Sr2Pt4InSn3 (P-4m2); DFT-r2SCAN; DOS at the Fermi level: 0.50 per eV per atom